Sc3AsS2 (P-3m1, #164)
functional: DFT (PBEsol)
B0: 102 GPa

FeCoHfSi2 (I-4m2, #119)
functional: PET-OMat-S (machine-learned potential)
lowest Γ-point phonon frequency excluding acoustic modes (imaginary reported as negative): 127.8 cm⁻¹

CaIn2Te3S (C2, #5)
functional: GAM
remark: doubtful: it includes the strain energy of another functional's geometry
energy of mixing ΔE_mix (reference states: CaIn2Te4 and CaIn2S4, both in space group I422): 31.50 meV atom⁻¹

perovskite lanthanum vanadium trioxide (Pnma, #62)
functional: DFT (PBEsol)
remark: not the ground state
magnetic moment: 0.40 Bohr magnetons per atom

Y6In5Ga (C2/m), neutral Y vacancy (next to 1 Ga, 7 In and 6 Y), 36-atom cell
functional: hybrid DFT (HSE06)
D(E) averaged from about 0.4 eV below to about 0.4 eV above EF: 0.455 states/eV per atom

TaCu2Al (P4mm), (110) surface, 8.0 Å film
functional: hybrid DFT (HSE06)
remark: doubtful: it includes the strain energy of another functional's geometry
surface energy σ: 2.01 J m-2

Cd5SSe2Te2 (Cm), (010) surface, 4.4 Å film
functional: hybrid DFT (HSE06)
electron affinity (EA): 3.35 eV

TaRh2 (Cmmm, #65), (0 1 0) slab, 11.9 Å thick film
functional: DFT (r2SCAN)
workfunction: 4.79 eV

Nb5Mo4Al (P4/mmm, #123), (1 1 0) slab, 6.9 Å thick film
functional: HSE03
remark: doubtful: it includes the strain energy of another functional's geometry
surface energy σ: 2.73 J m-2

ordered PdSnTe3.5Se0.5 (P1, #1)
functional: hybrid DFT (HSE06)
theoretical VBM–CBM gap: 0.00 eV

Mg4Pt2PdAu (R-3m, #166)
functional: HSE12s
D(E) averaged from about 0.4 eV below to about 0.4 eV above EF: 0.269 states/eV per atom

PtIn5 (C2/m, #12), Hg substituting for In (site 3 of 4), 1 in every 20 substituted
functional: vdW-DF-C09
D(E) averaged from about 0.4 eV below to about 0.4 eV above EF: 0.279 states/eV per atom

Zr2Ru3In (P4/mmm, #123)
functional: DFT (r2SCAN)
unit-cell edge length a: 3.258 Å
lattice parameter c: 9.624 Å

PtCuAl3 (P3m1, #156), (11-20) slab, 6.3 Å thick film
functional: DFT (PBEsol)
surface energy σ: 1.39 J m-2

Ga2BN2P (Imm2), (100) surface, 4.8 Å film
functional: HISS
theoretical min. direct gap: 2.149 eV

Ba3AlO5 (I4/mcm), Zn substituting for Al, 1 in 8
functional: hybrid DFT (HSE06)
substitution energy E_sub: 6.74 eV

8H-carborundum (P6_3mc, #186), Pd substituting for Si (site 1 of 4), 12.5% Pd substitution
functional: DFT (r2SCAN)
theoretical E_LUMO − E_HOMO: 0.000 eV

Sc3RhCo2 (P4/mmm), (101) surface, 5.9 Å film
functional: hybrid DFT (HSE06)
remark: doubtful
workfunction: 3.55 eV

Pt2Ni3 (I4/mmm, #139)
functional: hybrid DFT (HSE06)
magnetic moment: 0.67 Bohr magnetons per atom

MnAl2 (Fddd, #70), (0 1 0) slab, 7.9 Å thick film
functional: hybrid DFT (HSE06)
remark: doubtful: it includes the strain energy of another functional's geometry
surface energy σ: 1.25 J m-2

ZrNb2Te6 (C2/m, #12)
functional: rVV10
atomic volume: 28.6 Å³/atom

ordered InP0.5As0.5 (P-6m2, #187), (11-20) slab, 3.9 Å thick film
functional: DFT (r2SCAN)
theoretical VBM–CBM gap: 0.00 eV

W2C (Pbcn)
functional: HISS+SOC
D(E) averaged from about 0.4 eV below to about 0.4 eV above EF: 0.371 states/eV per atom

FeIr5 (Cm, #8)
functional: DFT (r2SCAN)
D(E) averaged from about 0.2 eV below to about 0.2 eV above EF: 0.967 states/eV per atom
spin polarisation near the Fermi level: 12.36 %
maximum spin magnetic moment on a single atom: 3.261 μB